Computed values

formula, functional, remark, thermochemical threshold at 0 K [eV]
gas-phase dissociative attachment (e + Al(SiH3) → SiH3 + Al⁻), ωB97M-V//ωB97X-D3(BJ), not checked against measurements, 2.15
gas-phase electron-impact dissociative ionization SnCl3(O2CH) + e⁻ → Cl⁺ + SnCl2(O2CH) + 2e⁻, B2GP-PLYP-D3(BJ)//ωB97X-D3(BJ), not checked against measurements, 16.33
gas-phase dissociative ionization e⁻ + VO(OMe)3 → V(OMe)3⁺ + O + 2 e⁻, r2SCAN-D4//ωB97X-D3(BJ), not checked against measurements, 13.00
Cl-atom loss on electron ionization of gaseous IrClBr (products: IrBr⁺ + Cl + 2 e⁻), CCSD(T)//ωB97X-D3(BJ), not checked against measurements, 12.72